Simulation summary

Crystal & Theory & Remark & Result \\
\hline
amorphous tin zinc gallium oxide (Zn/(Sn+Zn+Ga) = 0.36, Ga/(Sn+Zn+Ga) = 0.26) & r2SCAN+rVV10 & a learned potential made the glass; this method failed its lab check; its conductivities tend to be low & Allen–Feldman thermal conductivity κAF at T = 600 K 0.935 W/mK \\
amorphous titanium lead oxide (Pb/(Ti+Pb) = 0.41) & r2SCAN+rVV10 & a learned potential made the glass; this method failed its lab check; its conductivities tend to be low & Allen–Feldman thermal conductivity κAF at T = 600 K 0.781 W/mK \\
amorphous zinc tungsten magnesium gallium oxide (W/(Zn+W+Mg+Ga) = 0.18, Mg/(Zn+W+Mg+Ga) = 0.09, Ga/(Zn+W+Mg+Ga) = 0.07) & r2SCAN+rVV10 & a learned potential made the glass; this method failed its lab check; its conductivities tend to be low & Allen–Feldman thermal conductivity κAF at T = 100 K 0.397 W/mK; Allen–Feldman thermal conductivity κAF at T = 150 K 0.507 W/mK; Allen–Feldman thermal conductivity κAF at T = 200 K 0.579 W/mK; Allen–Feldman thermal conductivity κAF at T = 250 K 0.628 W/mK; Allen–Feldman thermal conductivity κAF at T = 400 K 0.705 W/mK; Allen–Feldman thermal conductivity κAF at T = 500 K 0.729 W/mK \\
amorphous Si45As6Se49 & r2SCAN+rVV10 & a learned potential made the glass; this method failed its lab check; its conductivities tend to be low & Allen–Feldman thermal conductivity κAF at T = 100 K 0.159 W/mK; Allen–Feldman thermal conductivity κAF at T = 150 K 0.180 W/mK; Allen–Feldman thermal conductivity κAF at T = 200 K 0.192 W/mK; Allen–Feldman thermal conductivity κAF at T = 250 K 0.199 W/mK; Allen–Feldman thermal conductivity κAF at T = 400 K 0.209 W/mK; Allen–Feldman thermal conductivity κAF at T = 500 K 0.212 W/mK \\
amorphous zirconium hafnium titanium lanthanum oxide (Hf/(Zr+Hf+Ti+La) = 0.35, Ti/(Zr+Hf+Ti+La) = 0.17, La/(Zr+Hf+Ti+La) = 0.09) & r2SCAN+rVV10 & a learned potential made the glass; this method failed its lab check; its conductivities tend to be low & Allen–Feldman thermal conductivity κAF at T = 600 K 1.05 W/mK \\
a-Ge–Si–Se–S (19 at.% Ge, 28 at.% Si, 40 at.% Se and 13 at.% S) & r2SCAN+rVV10 & a learned potential made the glass; this method failed its lab check; its conductivities tend to be low & Allen–Feldman thermal conductivity κAF at T = 600 K 0.188 W/mK \\
a-Ge–Te–Se (40 at.% Ge, 37 at.% Te and 23 at.% Se) & r2SCAN+rVV10 & a learned potential made the glass; this method failed its lab check; its conductivities tend to be low & Allen–Feldman thermal conductivity κAF at T = 600 K 0.153 W/mK \\
46HfO2-36SiO2-18ZrO2 glass (mol%) & r2SCAN+rVV10 & a learned potential made the glass; this method failed its lab check; its conductivities tend to be low & Allen–Feldman thermal conductivity κAF at T = 100 K 0.344 W/mK; Allen–Feldman thermal conductivity κAF at T = 150 K 0.469 W/mK; Allen–Feldman thermal conductivity κAF at T = 200 K 0.563 W/mK; Allen–Feldman thermal conductivity κAF at T = 250 K 0.632 W/mK; Allen–Feldman thermal conductivity κAF at T = 400 K 0.752 W/mK; Allen–Feldman thermal conductivity κAF at T = 500 K 0.794 W/mK \\
a-Ge–Si–Te–Se (20 at.% Ge, 30 at.% Si, 19 at.% Te and 31 at.% Se) & r2SCAN+rVV10 & a learned potential made the glass; this method failed its lab check; its conductivities tend to be low & Allen–Feldman thermal conductivity κAF at T = 100 K 0.140 W/mK; Allen–Feldman thermal conductivity κAF at T = 150 K 0.150 W/mK; Allen–Feldman thermal conductivity κAF at T = 200 K 0.155 W/mK; Allen–Feldman thermal conductivity κAF at T = 250 K 0.158 W/mK; Allen–Feldman thermal conductivity κAF at T = 400 K 0.161 W/mK; Allen–Feldman thermal conductivity κAF at T = 500 K 0.162 W/mK \\
amorphous zirconium hafnium silicon oxide (Zr0.42Hf0.32Si0.26O2) & r2SCAN+rVV10 & a learned potential made the glass; this method failed its lab check; its conductivities tend to be low & Allen–Feldman thermal conductivity κAF at T = 600 K 0.926 W/mK \\
Hf0.39Zr0.36La0.25O1.711N0.109 glass & r2SCAN+rVV10 & a learned potential made the glass; this method failed its lab check; its conductivities tend to be low & Allen–Feldman thermal conductivity κAF at T = 600 K 0.922 W/mK \\
amorphous tantalum germanium oxide (Ge/(Ta+Ge) = 0.39) & r2SCAN+rVV10 & a learned potential made the glass; this method failed its lab check; its conductivities tend to be low & Allen–Feldman thermal conductivity κAF at T = 600 K 0.703 W/mK \\
amorphous Ge30Nb26Ta24Hf20 oxide & r2SCAN+rVV10 & a learned potential made the glass; this method failed its lab check; its conductivities tend to be low & Allen–Feldman thermal conductivity κAF at T = 100 K 0.354 W/mK; Allen–Feldman thermal conductivity κAF at T = 150 K 0.469 W/mK; Allen–Feldman thermal conductivity κAF at T = 200 K 0.551 W/mK; Allen–Feldman thermal conductivity κAF at T = 250 K 0.611 W/mK; Allen–Feldman thermal conductivity κAF at T = 400 K 0.716 W/mK; Allen–Feldman thermal conductivity κAF at T = 500 K 0.752 W/mK \\
amorphous tantalum germanium zirconium oxide (Ge/(Ta+Ge+Zr) = 0.3, Zr/(Ta+Ge+Zr) = 0.12) & r2SCAN+rVV10 & a learned potential made the glass; this method failed its lab check; its conductivities tend to be low & Allen–Feldman thermal conductivity κAF at T = 600 K 0.712 W/mK \\
a-Si0.321C0.679:H (16 at.% H, mass density 2.452 g cm⁻³) & r2SCAN+rVV10 & a learned potential made the glass; this method failed its lab check; its conductivities tend to be low & Allen–Feldman thermal conductivity κAF at T = 600 K 1.21 W/mK \\
a-Si–As–Te (10 at.% Si, 15 at.% As and 75 at.% Te) & r2SCAN+rVV10 & a learned potential made the glass; this method failed its lab check; its conductivities tend to be low & Allen–Feldman thermal conductivity κAF at T = 600 K 0.122 W/mK \\
a-Sb–Se (38 at.% Sb and 62 at.% Se) & r2SCAN+rVV10 & a learned potential made the glass; this method failed its lab check; its conductivities tend to be low & Allen–Feldman thermal conductivity κAF at T = 100 K 0.162 W/mK; Allen–Feldman thermal conductivity κAF at T = 150 K 0.173 W/mK; Allen–Feldman thermal conductivity κAF at T = 200 K 0.178 W/mK; Allen–Feldman thermal conductivity κAF at T = 250 K 0.180 W/mK; Allen–Feldman thermal conductivity κAF at T = 400 K 0.183 W/mK; Allen–Feldman thermal conductivity κAF at T = 500 K 0.183 W/mK \\
a-Ge–Te–S (21 at.% Ge, 18 at.% Te and 61 at.% S) & r2SCAN+rVV10 & a learned potential made the glass; this method failed its lab check; its conductivities tend to be low & Allen–Feldman thermal conductivity κAF at T = 100 K 0.129 W/mK; Allen–Feldman thermal conductivity κAF at T = 150 K 0.142 W/mK; Allen–Feldman thermal conductivity κAF at T = 200 K 0.148 W/mK; Allen–Feldman thermal conductivity κAF at T = 250 K 0.152 W/mK; Allen–Feldman thermal conductivity κAF at T = 400 K 0.156 W/mK; Allen–Feldman thermal conductivity κAF at T = 500 K 0.158 W/mK \\
a-Si:H (23 at.% H, mass density 2.113 g cm⁻³) & r2SCAN+rVV10 & a learned potential made the glass; this method failed its lab check; its conductivities tend to be low & Allen–Feldman thermal conductivity κAF at T = 100 K 0.358 W/mK; Allen–Feldman thermal conductivity κAF at T = 150 K 0.460 W/mK; Allen–Feldman thermal conductivity κAF at T = 200 K 0.520 W/mK; Allen–Feldman thermal conductivity κAF at T = 250 K 0.557 W/mK; Allen–Feldman thermal conductivity κAF at T = 400 K 0.606 W/mK; Allen–Feldman thermal conductivity κAF at T = 500 K 0.620 W/mK \\
amorphous Al61Si39 oxide & r2SCAN+rVV10 & a learned potential made the glass; this method failed its lab check; its conductivities tend to be low & Allen–Feldman thermal conductivity κAF at T = 600 K 1.38 W/mK \\
amorphous indium tin silicon oxide (Sn/(In+Sn+Si) = 0.4, Si/(In+Sn+Si) = 0.06) & r2SCAN+rVV10 & a learned potential made the glass; this method failed its lab check; its conductivities tend to be low & Allen–Feldman thermal conductivity κAF at T = 600 K 0.870 W/mK \\
a-Ge–Si–Se (28 at.% Ge, 36 at.% Si and 36 at.% Se) & r2SCAN+rVV10 & a learned potential made the glass; this method failed its lab check; its conductivities tend to be low & Allen–Feldman thermal conductivity κAF at T = 600 K 0.242 W/mK \\
an amorphous solid of 7.7% H, 50.2% N, 42.1% Si by atoms, at 2.9 g/cm³ & r2SCAN+rVV10 & a learned potential made the glass; this method failed its lab check; its conductivities tend to be low & Allen–Feldman thermal conductivity κAF at T = 100 K 0.485 W/mK; Allen–Feldman thermal conductivity κAF at T = 150 K 0.785 W/mK; Allen–Feldman thermal conductivity κAF at T = 200 K 1.02 W/mK; Allen–Feldman thermal conductivity κAF at T = 250 K 1.19 W/mK; Allen–Feldman thermal conductivity κAF at T = 400 K 1.49 W/mK; Allen–Feldman thermal conductivity κAF at T = 500 K 1.60 W/mK \\
a-Sb–Te (32 at.% Sb and 68 at.% Te) & r2SCAN+rVV10 & a learned potential made the glass; this method failed its lab check; its conductivities tend to be low & Allen–Feldman thermal conductivity κAF at T = 600 K 0.174 W/mK \\
amorphous tantalum hafnium titanium oxide (Hf/(Ta+Hf+Ti) = 0.11, Ti/(Ta+Hf+Ti) = 0.06) & r2SCAN+rVV10 & a learned potential made the glass; this method failed its lab check; its conductivities tend to be low & Allen–Feldman thermal conductivity κAF at T = 600 K 0.799 W/mK \\
a-AlSiON (24 at.% Al, 18.1 at.% Si, 29.5 at.% O and 28.4 at.% N) & r2SCAN+rVV10 & a learned potential made the glass; this method failed its lab check; its conductivities tend to be low & Allen–Feldman thermal conductivity κAF at T = 600 K 1.71 W/mK \\
amorphous Sn52Ga28In20 oxide & r2SCAN+rVV10 & a learned potential made the glass; this method failed its lab check; its conductivities tend to be low & Allen–Feldman thermal conductivity κAF at T = 100 K 0.453 W/mK; Allen–Feldman thermal conductivity κAF at T = 150 K 0.606 W/mK; Allen–Feldman thermal conductivity κAF at T = 200 K 0.713 W/mK; Allen–Feldman thermal conductivity κAF at T = 250 K 0.788 W/mK; Allen–Feldman thermal conductivity κAF at T = 400 K 0.906 W/mK; Allen–Feldman thermal conductivity κAF at T = 500 K 0.942 W/mK \\
amorphous aluminum lanthanum silicon zirconium oxide (La/(Al+La+Si+Zr) = 0.31, Si/(Al+La+Si+Zr) = 0.25, Zr/(Al+La+Si+Zr) = 0.12) & r2SCAN+rVV10 & a learned potential made the glass; this method failed its lab check; its conductivities tend to be low & Allen–Feldman thermal conductivity κAF at T = 600 K 0.897 W/mK \\
amorphous barium hafnium zirconium oxide (Hf/(Ba+Hf+Zr) = 0.3, Zr/(Ba+Hf+Zr) = 0.3) & r2SCAN+rVV10 & a learned potential made the glass; this method failed its lab check; its conductivities tend to be low & Allen–Feldman thermal conductivity κAF at T = 600 K 0.667 W/mK \\
a-Zn-In-Ga-O (cation ratio Zn:In:Ga = 43:30:27) & r2SCAN+rVV10 & a learned potential made the glass; this method failed its lab check; its conductivities tend to be low & Allen–Feldman thermal conductivity κAF at T = 600 K 0.889 W/mK \\
a-Si–O–H (71 at.% Si, 10 at.% O and 19 at.% H, mass density 2.207 g cm⁻³) & r2SCAN+rVV10 & a learned potential made the glass; this method failed its lab check; its conductivities tend to be low & Allen–Feldman thermal conductivity κAF at T = 100 K 0.368 W/mK; Allen–Feldman thermal conductivity κAF at T = 150 K 0.475 W/mK; Allen–Feldman thermal conductivity κAF at T = 200 K 0.538 W/mK; Allen–Feldman thermal conductivity κAF at T = 250 K 0.577 W/mK; Allen–Feldman thermal conductivity κAF at T = 400 K 0.629 W/mK; Allen–Feldman thermal conductivity κAF at T = 500 K 0.643 W/mK \\
amorphous Si42Al34Sr24 oxide & r2SCAN+rVV10 & a learned potential made the glass; this method failed its lab check; its conductivities tend to be low & Allen–Feldman thermal conductivity κAF at T = 100 K 0.390 W/mK; Allen–Feldman thermal conductivity κAF at T = 150 K 0.531 W/mK; Allen–Feldman thermal conductivity κAF at T = 200 K 0.629 W/mK; Allen–Feldman thermal conductivity κAF at T = 250 K 0.699 W/mK; Allen–Feldman thermal conductivity κAF at T = 400 K 0.823 W/mK; Allen–Feldman thermal conductivity κAF at T = 500 K 0.866 W/mK \\